Within r²SCAN, Tl solute at the Σ5(310)[001] STGB in fcc Au (replacing the least crowded gold atom, one solute atom for every 0.54 nm²) (remark: this method missed its lab check) is found to have a segregation energy from a substitutional site in bulk Au (negative if bound) of -0.75 eV.